Computed values

NaCl-type KH by HSE06 => calculated band gap 4.5 eV
ZrO2 [P42/nmc] by HSE06@PBE => calculated band gap 6.1 eV; vs experiment: band gap 5.8 eV (tetragonal)
ordered InTe0.5S0.5, ultrathin sheet by HSE06@PBE => calculated band gap 2.3 eV
AgAl(11-20) surface [P-6m2, #187], 4.5 Å thick film by PBE+D3(BJ) => calculated band gap 0.0 eV
ZrSiTe [P4/nmm] by r²SCAN+rVV10 => calculated band gap 0.0 eV
AgCuAl3 [P3m1, #156] by PBE+D3(BJ) => calculated band gap 0.0 eV
ordered Zr0.2Ti0.8N [I4/m, #87] by PBE => calculated band gap 0.0 eV
BaAg2TiS4 [I222], (010) surface, 10.5 Å film by r²SCAN => calculated band gap 1.0 eV